{"compound": "amorphous InGaZnO₄ quenched at 3 K/ps", "system": "O atom (bonded to 1 In and 2 Ga at 1.79 to 2.25 Å), defect-free quenched configuration #3", "method": "r2SCAN", "remark": "such values missed their lab check; a learned potential made the glass", "quadrupole coupling C_Q of ¹⁷O [MHz]": 4.95, "field-gradient asymmetry η": 0.80}